Calculated properties

N_O in amorphous In-Ga-Zn-O (In:Ga:Zn = 1:2:1), O position with first-shell Ga at 1.88, 1.93, 1.98 Å in the undefected host, EF at the CB minimum, (1/2)N2 and (1/2)O2 as energy references
functional: hybrid DFT (HSE06)
remark: a learned potential made the glass; not checked against measurements, and a related check on crystals missed; a single hole may be bound too weakly; one site in one model
energy of formation for charge state 0: 4.68 eV

missing O atom near the interface of amorphous SiO2 with amorphous InGaZnO4, depth 4.3 Å from interface 2 into amorphous InGaZnO4, site bonded to 4 Zn, EF at VBM(a-InGaZnO4), relative to gas-phase O2 molecules
functional: HISS
remark: one site in one model; a nearby site is lower; a lower state of another sort isn't counted; not converged with the cell's size; a lower structure may be missing; not checked against measurements
formation energy for a defect charge of +2: -2.61 eV

V_O defect in the interface region of GeO2 on Ge(001), 0.8 Å into the Ge from interface 2, at a site bonded to 2 Ge, Fermi level at the VBM of Ge, against O2 molecules
functional: HISS
remark: one site in one model; not checked against measurements
formation energy for a defect charge of 0: 3.31 eV

cyclo-C(C)CCHC(CC)CHCH adsorbed on Ru(0001)
functional: optB88-vdW//rev-vdW-DF2
remark: the same calculation in rev-vdW-DF2 missed its lab check
formation energy referenced to gas-phase CH4 and H2: 10.32 eV

MoO(N(CH3)2) on the (111) surface of molybdenum
functional: RPBE//rev-vdW-DF2
remark: the same calculation in rev-vdW-DF2 missed its lab check
formation energy E_f with respect to solid molybdenum and gaseous CH4, NH3, H2O and H2: 0.33 eV

Cl on O's site in amorphous In-Ga oxide (In:Ga = 1:2), mean over sites, Fermi level at the conduction band minimum, against ½Cl2 and ½O2
functional: HISS
remark: a learned potential made the glass; not checked against measurements
energy of formation for charge state +1: 2.63 eV

F_O in low-density a-InGaZnO4 (5.24 g/cm³), original site bonds O–Ga 1.83 Å, O–Zn 1.98 Å, O–In 2.05 Å, EF = E_CBM, chemical potentials from ½F2 and ½O2
functional: DFT (r2SCAN)
remark: a learned potential made the glass; not checked against measurements; one site in one model; includes a lasting rearrangement of the glass
energy of formation for charge state -1: -0.22 eV

Al/Co-terminated CoAl(110) with adsorbed CH3C(CH3)NCCHN
functional: r²SCAN+rVV10//rev-vdW-DF2
remark: the same calculation in rev-vdW-DF2 missed its lab check; the energy of spin polarization is rev-vdW-DF2's; the slab's lower magnetic state isn't used
formation energy E_f with respect to gaseous CH4, NH3 and H2: 5.18 eV

Cp adsorbed on Al/Ni-terminated NiAl(110) precovered with 3.7 I per nm², supercell area of 1.64 nm²
functional: r²SCAN+rVV10//rev-vdW-DF2
remark: the same calculation in rev-vdW-DF2 missed its lab check on clean surfaces
formation energy referenced to gas-phase CH4 and H2: 5.79 eV

SiClN(CH3)2 adsorbed on Mo/Si-terminated tetragonal MoSi2(110)
functional: rev-vdW-DF2
remark: this method missed its lab check
E_f vs. CH4(g), NH3(g), SiH4(g), HCl(g) and H2(g): -0.88 eV

SiH2OC(CF3)(CHC(CF3)(O)) on the (211) surface of iridium
functional: RPBE//rev-vdW-DF2
remark: the same calculation in rev-vdW-DF2 missed its lab check; a pose with a barely broken bond is lower; some starts fell apart, so it may be short-lived
E_f vs. H2O(g), CH4(g), SiH4(g), HF(g) and H2(g): 9.66 eV

atomic P adsorbed on Ni/Si-terminated NiSi(010) (axes b < a < c)
functional: optB88-vdW//rev-vdW-DF2
remark: the same calculation in rev-vdW-DF2 missed its lab check
formation energy referenced to gas-phase PH3 and H2: -1.38 eV

an interstitial O2 molecule in amorphous In-Ga oxide (In:Ga = 1:1), at a site beside a void where it rests at charge 0 as a triplet O2 molecule, with O bonded to no metal, and O bonded to no metal, Fermi level at the conduction band minimum, against O2 gas
functional: DD-PBE0
remark: a learned potential made the glass; not checked against measurements, and a related check on crystals missed; without dispersion; one site in one model
energy of formation for charge state 0: 1.76 eV
energy of formation for charge state -1: 0.44 eV
energy of formation for charge state -2: -0.62 eV

amorphous indium gallium oxide (In:Ga = 2:1 in atomic ratio) with interstitial fluorine, fluoride site in the -1 state, F–cation distances 1.98 Å (Ga) and 2.25 Å (In), EF at the CB edge, ref. ½F2
functional: hybrid DFT (HSE06)
remark: a learned potential made the glass; not checked against measurements; one site in one model; includes a lasting rearrangement of the glass
energy of formation for charge state -1: -2.29 eV

Al/Ir-terminated IrAl(110) with adsorbed CCHCHCHC
functional: r²SCAN+rVV10//rev-vdW-DF2
remark: the same calculation in rev-vdW-DF2 missed its lab check
formation energy referenced to gas-phase CH4 and H2: 6.30 eV

BBB(ads) on PtSi(011) (b < a < c setting) with outermost Si layer
functional: rev-vdW-DF2
remark: this method missed its lab check
formation energy referenced to gas-phase BH3 and H2: -0.63 eV

Ti(CH3C(CH3)O) adsorbed on Al-terminated γ-TiAl(110)
functional: rev-vdW-DF2
remark: this method missed its lab check
formation energy (reference phases: Ti(s), CH4(g), H2O(g), H2(g)): 1.11 eV

hexagonal MoP (space group P-6m2), neutral phosphorus vacancy
functional: RPBE on r²SCAN geometries
remark: not checked against measurements
formation energy referenced to bulk P: 2.80 eV

AlHF(ads) on Al3Ti(110) with Al termination
functional: r²SCAN+rVV10//rev-vdW-DF2
remark: the same calculation in rev-vdW-DF2 missed its lab check
formation energy referenced to solid aluminum and HF gas: -2.21 eV

SiCl2I adsorbed on Ru/Si-terminated CsCl-type RuSi(110)
functional: RPBE//rev-vdW-DF2
remark: the same calculation in rev-vdW-DF2 missed its lab check
E_form using HCl, SiH4, HI and H2 gases as references: -2.85 eV

interstitial oxygen in amorphous indium gallium zinc oxide (In:Ga:Zn = 10:1:1), site with a peroxide configuration at q = 0, O–Zn = 2.00 Å and O–In = 2.14 Å on one O, O–In = 2.17 and 2.41 Å on the other, EF at the CBM, referenced to ½O2
functional: DD-PBE0
remark: a learned potential made the glass; not checked against measurements, and a related check on crystals missed; a single hole may be bound too weakly; one site in one model; a lower form of another sort isn't counted
energy of formation for charge state -1: 0.20 eV

N_O in amorphous In-Ga-Zn-O (In:Ga:Zn = 2:1:3), on a fourfold O site with Zn (1.98, 2.02 Å) and In (2.07, 2.23 Å) neighbors in the pristine host, Fermi energy at the conduction band edge, with respect to ½N2 and ½O2
functional: DD-PBE0
remark: a learned potential made the glass; not checked against measurements, and a related check on crystals missed; a single hole may be bound too weakly; one site in one model
energy of formation for charge state 0: 5.05 eV

CH2CHCH(ads) on RuAl(100) with Al termination
functional: optB88-vdW//rev-vdW-DF2
remark: the same calculation in rev-vdW-DF2 missed its lab check
formation energy referenced to gas-phase CH4 and H2: 2.81 eV

oxygen interstitial near the heterointerface of an amorphous Al2O3 film on amorphous InGaZn4O7, 0.3 Å into the amorphous Al2O3 from interface 2, bonded to 1 Al + 1 O at charge 0, bonded to 2 Al + 1 Ga at charge -2, Fermi level at the VBM of amorphous InGaZn4O7, against O2 molecules
functional: HISS
remark: one site in one model; not converged with the cell's size; not checked against measurements
formation energy for a defect charge of -1: 3.10 eV
formation energy for a defect charge of -2: 5.05 eV

CH3CH(CH3)NC(CH3)NC(CH2)CH3 adsorbed on Cu(111)
functional: RPBE//rev-vdW-DF2
remark: the same calculation in rev-vdW-DF2 missed its lab check
formation energy E_f with respect to gaseous CH4, NH3 and H2: 10.41 eV

SiH2OH on W(110)
functional: r²SCAN+rVV10//rev-vdW-DF2
remark: the same calculation in rev-vdW-DF2 missed its lab check
formation energy E_f with respect to gaseous H2O, SiH4 and H2: -3.52 eV

N/Ti-terminated TiN(100) with adsorbed Ti(NH2)Cl3
functional: rev-vdW-DF2
remark: this method missed its lab check
formation energy (reference phases: Ti(s), HCl(g), NH3(g), H2(g)): -8.00 eV

interstitial H near the Si(110)/SiO2 interface, 0.0 Å into the Si from interface 2, bonded to 1 O at charge +1, bonded to 1 Si at charge -1, Fermi level at the VBM of Si, against H2 molecules
functional: HISS
remark: one site in one model; its depth differs with its charge; not checked against measurements
formation energy for a defect charge of +1: 0.19 eV

atomic O adsorbed on Rh(111) precovered with 10.2 O per nm², 1.57 nm² cell
functional: RPBE//rev-vdW-DF2
remark: the same calculation in rev-vdW-DF2 missed its lab check on clean surfaces
formation energy referenced to gas-phase H2O and H2: 1.67 eV

interstitial H in amorphous In-Ga-Zn oxide (In:Ga:Zn = 5:1:6), mean over 7 sites with 1 In + 2 Zn around the hydroxyl's O, Fermi level at the conduction band minimum, against ½H2
functional: hybrid DFT (HSE06)
remark: a learned potential made the glass; not checked against measurements
energy of formation for charge state +1: -1.01 eV

Ga vacancy near the interface of Al2O3 on GaN(0001), 0.8 Å into the GaN from interface 1, the Ga face, (0001), of GaN against Al2O3, at a site bonded to 3 N + 1 O, Fermi level at the VBM of GaN, against α-Ga
functional: HISS
remark: one site in one model; the defect moves or rebonds away from this site; includes a wider rearrangement of the stack; not converged with the cell's size; a hybrid's energy for a metal is a doubtful reference; not checked against measurements
formation energy for a defect charge of +4: 0.46 eV
formation energy for a defect charge of +3: 1.18 eV
formation energy for a defect charge of +2: 3.07 eV
formation energy for a defect charge of +1: 5.24 eV

N_O in amorphous In-Ga-Zn-O (In:Ga:Zn = 1:3:2), O site with Ga–O = 1.82 Å and Zn–O = 1.99, 2.00, 2.02 Å before defect formation, EF = E_CBM, chemical potentials from ½N2 and ½O2
functional: DFT (r2SCAN)
remark: a learned potential made the glass; not checked against measurements, and a related check on crystals missed; one site in one model
energy of formation for charge state +1: 5.85 eV
energy of formation for charge state -1: 3.84 eV